r²SCAN+rVV10 with HSE06 band edges run on cubic RbF (100) on an orthorhombic Bi₂TeO₅ (100) substrate finished: barrier height for holes going from RbF to Bi₂TeO₅ = -2.00 eV, barrier height for electrons going from Bi₂TeO₅ to RbF = 2.65 eV